Simulation summary

formula	space group	system	theory	remark	result
decomposition of SiH2CH3* into SiHCH3* and H* over Si/Ti-terminated TiSi2(131) in the C54 phase (lattice constants ordered a < b < c)	-	-	r2SCAN+rVV10//rev-vdW-DF2	not checked against measurements	reaction energy (each species adsorbed separately) -0.07 eV
Cl on O's site in amorphous In-Zn oxide (In:Zn = 1:3)	-	at an O site originally bonded to Zn at 1.92 Å, Zn at 1.96 Å, Zn at 1.99 Å, Zn at 2.02 Å	HSE06 (relaxed in HSE06)	a learned potential made the glass; not checked against measurements; one site in one model	Fermi level, counted upwards from the conduction band minimum, at which the ion takes two electrons and parts into a neutral O vacancy and a distant ion (charge +1) 1.18 eV
a shorted capacitor of polar (Pca21) Hf0.5Zr0.5O2 (001) between Ti(0001) electrodes	-	8 cation planes thick, ordered alloy, hcp Ti strained to fit the film, abrupt single-domain model, polarization counted from cubic fluorite	PBEsol on r2SCAN+rVV10 geometries	not checked against measurements; the film became distorted at an interface	out-of-plane electric field in the film (negative if it opposes the polarization) -2.7 MV/cm
gaseous Rh(C2H5)Cl3I	-	-	ωB97M-V//ωB97X-D3(BJ)	a species has a lower, rearranged form	energy of the singlet relative to the triplet 23.3 kJ/mol
a-In-Sn-O (In:Sn = 5:1) containing an H_i defect	-	model 2 (155 atoms/cell)	HISS + transition-state theory with r2SCAN prefactors	a learned potential made the glass; the activation energy is too high, to judge by measurements on In-Ga-Zn oxides	activation energy of the defect's diffusivity (charge +1, 100 to 400 °C) 1.39 eV; log10 of the diffusivity's Arrhenius prefactor in cm²/s (charge +1, 100 to 400 °C) -2.0
superlattice of alternating (110) layers of perovskite CaTiO3 and CaHfO3	-	1 + 1 cation planes per period, cell relaxed to zero stress, P21/c	HSE06 on r2SCAN+rVV10 geometries	not checked against measurements	calculated band gap 5.05 eV
a-Ga-Zn-O (cation ratio Ga:Zn = 1:5)	-	O atom (of a hydroxyl; neighbours Zn at 2.02 Å (which has 4 O), Zn at 2.06 Å (5 O), Zn at 2.06 Å (4 O); H at 0.975 Å; 0.97 Å from the defect) at interstitial H (charge +1; as a hydroxyl; nearest metals Zn at 2.4 Å, Zn at 2.4 Å, Zn at 2.5 Å, Zn at 2.6 Å and Zn at 2.8 Å)	HSE06 on r2SCAN geometries	such values missed their lab check; a learned potential made the glass; includes a lasting rearrangement of the glass	quadrupole coupling C_Q of ¹⁷O -6.03 MHz; field-gradient asymmetry η 0.18
RuTi	Pm-3m, cubic	Rh diffusing by the vacancy mechanism, substituting for Ru, as a complex with a vacant Ru site	DFT (r2SCAN)	this method missed its lab check; an upper bound	activation energy of diffusion at a fixed vacancy concentration 4.17 eV